Computed values

compound, case, theory, remark, Zr 3d5/2 BE shift from the substrate signal [eV]
bare monoclinic ZrO2(001), "surface Zr atom (bonded to 4 O, and to Cl of the adsorbate; 0.5 Å below the adsorbate-free surface's top heavy atom) beside reacted MoO2Cl2 (split into ClMoO2 (on O and Zr) and Cl (on Zr)), coverage 0.93 per nm²", PBEsol ΔSCF on r2SCAN+rVV10 geometries, "its lab check passed, but had no case like this; the surface is metastable, as it has a lower form; other products may be lower; less sure for a transition metal in a compound", 0.10